We ran r²SCAN on Br2GaI (P6_3/mmc) (remark: doubtful: it relaxed to a cell whose proportions differ from the given one's by over 8%) and found that its elastic stiffness coefficient c44 is -4.07 GPa.
We ran PBEsol on Cr4Cu2CN (Pmm2) and found that its net magnetization is 0.01 Bohr magnetons per atom.